| Compound | Symmetry | Case | Method | Remark | Substitution energy E_sub [eV] |
|---|---|---|---|---|---|
| TiNb5C2N4 | P1 | O substituting for C (next to 6 Nb), 1 in 8 | BEEF-vdW | doubtful: it includes the strain energy of another functional's geometry | -2.44 |
| β-Nb2C | P-31m | Cd substituting for Nb, 1 in 18 | SCAN+rVV10 | doubtful: it includes the strain energy of another functional's geometry | 3.49 |
| tetragonal MnPd9Au2 | P4/mmm | Cd at the Au position (CdAu), 1-in-8 replacement | MACE-MPA-0 (machine-learned potential) | - | -0.80 |
| monoclinic Mg2Pb3S5 | C2/m | Na at the Mg position (NaMg), 1-in-6 replacement | DFT-LDA | doubtful: it includes the strain energy of another functional's geometry | 0.89 |
| tetragonal MgLaRhSi2 | I-4m2 | Al at the Si position (AlSi), 1-in-10 replacement | GGA-PBEsol | - | 0.99 |
| hexagonal Ga3Bi | P63/mmc | Pb at the Bi position (PbBi), 1-in-6 replacement | PET-OMat-S (machine-learned potential) | - | -0.01 |
| monoclinic HgZn2Te3 | Cm | Bi at the Te position (BiTe) (site 1 of 6), 1-in-18 replacement | r2SCAN+SOC | doubtful: it includes the strain energy of another functional's geometry | 1.51 |
| hexagonal WSi2 | - | Pt at the W position (PtW), 1-in-9 replacement | SevenNet-0 (machine-learned potential) | - | 0.50 |
| LaMnAl11 | P-1 | Ni substituting for Al (next to 10 Al), 1 in 22 | HSE06 hybrid DFT | - | -1.78 |
| rhombohedral Sc3VRu4 | R-3m | Ti at the vanadium position (Ti_V), 1-in-4 replacement | GGA-PBEsol | - | -0.70 |
| orthorhombic CsHg2InSe4 | I222 | S at the Se position (SSe), 1-in-16 replacement | r2SCAN+D4 | doubtful: it includes the strain energy of another functional's geometry | -0.12 |
| pyrite PtN2 | - | Sb at the Pt position (SbPt), 1-in-16 replacement | GGA-PBEsol | - | 2.43 |
| orthorhombic Pd3Se2 | Cmcm | Cl at the Se position (ClSe) (8-fold site), 1-in-12 replacement | HSE06 hybrid DFT | doubtful: it includes the strain energy of another functional's geometry | 0.45 |
| rhombohedral Rh3Ga4 | R-3m | Au at the Rh position (AuRh) (14-fold site), 1-in-12 replacement | OFR2 | doubtful: it includes the strain energy of another functional's geometry | 1.19 |
| ScCoFeSi2 | I-4m2 | Mn substituting for Fe, 1 in 5 | r2SCAN+rVV10 | - | -0.17 |
| trigonal InGa3Te3Se | P3m1 | Hg at the Ga position (HgGa) (site 1 of 3), 1-in-12 replacement | OFR2 | doubtful: it includes the strain energy of another functional's geometry | 1.09 |